{"formula": "orthorhombic SnZr₃P", "sg": "Cmcm", "xc": "r²SCAN", "imaginary part of the interband dielectric function at 3 eV": 13, "imaginary part of the interband dielectric function at 5 eV": 9.6}
{"formula": "monoclinic C₅H₄MnN₂O₅", "sg": "P2₁", "xc": "r2SCAN+rVV10", "maximum sphere-projected spin moment [μ_B]": 4.15, "average spin splitting in the highest 1 eV of occupied states [eV]": 0.001, "mean spin splitting ⟨ΔEs⟩ of the empty bands (lowest 1 eV) [eV]": 0.028}
{"formula": "CaRu2", "sg": "P63/mmc", "xc": "r²SCAN", "V/N [Å3/atom]": 17.6}
{"formula": "rhombohedral NiTeF₆", "sg": "R-3", "xc": "r2SCAN+U", "average QTAIM charge of Ni [e]": 1.53, "average QTAIM charge of Te [e]": 2.81, "average QTAIM charge of F [e]": -0.72}
{"formula": "Sr6CdZr(BO3)6", "sg": "R-3", "xc": "r²SCAN", "shear elastic modulus [GPa]": 41.5, "Young's modulus [GPa]": 105, "Poisson's ratio": 0.27, "density [g/cm³]": 4.45, "bulk modulus [GPa]": 75.5, "universal anisotropy index A^U": 0.44}
{"formula": "tetragonal SnIn₃Sc₁₂", "sg": "P4/mmm", "xc": "r²SCAN", "remark": "metallic, and in good metals electrons carry most of the heat", "Pugh ratio (K/G)": 1.61, "longitudinal sound velocity [km s⁻¹]": 5.20, "shear wave velocity [km s⁻¹]": 3.03, "average sound velocity [km s⁻¹]": 3.36, "TD [K]": 351, "κph,min [W/(m·K)]": 0.77}
{"formula": "trigonal TlNO₂", "sg": "P3₁21", "xc": "r²SCAN", "O 2p PDOS per atom integrated over occupied states": 4.4, "normalized first moment of the occupied O 2p projected density of states about the VBM [eV]": -4.18}
{"formula": "Ra3In2O6", "sg": "I4/mmm", "xc": "r²SCAN", "⟨V_Bader⟩(Ra) [Å³]": 27.4, "⟨V_Bader⟩(In) [Å³]": 13.7, "⟨V_Bader⟩(O) [Å³]": 15.5}
{"formula": "monoclinic VNaCl₂F₄", "sg": "C2/m", "xc": "r²SCAN", "Vzz(Na) [×10²¹ V/m²]": 1.39, "asymmetry parameter of the electric field gradient at Na": 0.00, "Na NQCC (absolute value) [MHz]": 3.49, "highest Na NQR frequency [MHz]": 1.74, "Vzz(V) [×10²¹ V/m²]": 5.75, "asymmetry parameter of the electric field gradient at V": 0.00}
{"formula": "trigonal Mg₂CaCs₃Cl₉", "sg": "P-3m1", "xc": "r2SCAN+rVV10", "effective mass of electrons in the (001) plane [m₀]": 0.41, "electron effective mass along c [m₀]": 0.47}
{"formula": "tetragonal Pt₄Pd₃Cr", "sg": "I4/mmm", "xc": "r²SCAN", "bare Drude plasma energy [eV]": 5.31, "smallest principal value of unscreened ħω_p [eV]": 4.27, "quasi-static Q_LSPR (−ε1/ε2) at 633 nm": 0.72, "solar energy absorption of an opaque layer [%]": 25, "light transmittance τv of a 10 nm layer [%]": 17, "spectral extent of optical hyperbolicity [eV]": 0.00}
{"formula": "orthorhombic AgMn₂Sc₆", "sg": "Immm", "xc": "r²SCAN", "magnetic moment per atom [Bohr magnetons per atom]": 0.35}
{"formula": "trigonal RhCsTeO₆", "sg": "P312", "xc": "r2SCAN shifted to the HSE06 gap", "refractive index for 589 nm light polarised normal to the c axis": 2.12, "refractive index along the c axis at 589 nm": 2.10}
{"formula": "monoclinic Nb₅TaTe₁₂", "sg": "C2/m", "xc": "r2SCAN+rVV10", "saturation magnetisation μ_0M_s [T]": 0.001, "spin polarization at EF [%]": 2}
{"formula": "Ba2YV2F11", "sg": "P32", "xc": "HSE06", "theoretical band gap [eV]": 3.68}
{"formula": "monoclinic Dy₂PrK₃Te₆", "sg": "C2/m", "xc": "r2SCAN+rVV10 shifted to the HSE06 gap", "index of refraction at 589 nm for light polarized perpendicular to the ab-plane": 2.59, "b-axis refractive index at 589 nm": 2.92, "a-axis refractive index at 589 nm": 2.92}